Simulation summary

1. TiSiC₂(112̄0) slab (P3m1), thickness t = 4.8 Å: vdW-DF-C09 (remark: doubtful: it includes the strain energy of another functional's geometry) surface energy 2.6 J m-2